First-principles data

Crystal, Space group, Case, Method, Work function [eV]
trigonal CuSi2P3, "P3m1, #156", "(11-20) surface plane, 7.5 Å film", DFT (LDA), 4.87
tetragonal Ta2NbRu3, "P4/mmm, #123", "(110) surface plane, 8.7 Å film", DFT (PBE), 4.54